First-principles data

monoclinic ZnAl in Cm was studied in r²SCAN, where its bare conduction-electron plasma energy Ep equals 10.93 eV, its unscreened plasma energy (minimum over polarisation directions) equals 10.68 eV, its lowest plasmon energy ħω_pl equals 14.50 eV, its negative of the ratio of the real to the imaginary part of the permittivity at 633 nm equals 0.67, its solar absorptance αs (opaque) equals 13 % and its visible transmittance T_vis at a film thickness of 10 nm equals 9 %.